Computed values

antipolar orthorhombic (Pbca) ZrO2 with Na on 6.25% of the cation sites and compensating vacancies on 4.69% of the O sites, stress-free, one quasi-random Zr30Na2O61 cell | r2SCAN+rVV10 | effective coordination number (ECN) of Na 5.3 | mean Na bond length 2.337 Å | effective coordination number (ECN) of Zr 6.5 | mean Zr bond length 2.135 Å | effective coordination number (ECN) of O 3.4 | mean O bond length 2.139 Å